First-principles data

Within SevenNet-l3i5 (machine-learned potential), MnCuV2O7 (space group C2) is found to have a lowest optical phonon at the zone centre (negative if imaginary) of 48.58 cm⁻¹.

Within LDA, normal spinel Mg2TiO4 (space group Fd-3m) (on the lattice of Fe2TiO4) is found to have a theoretical band gap of 4.6 eV.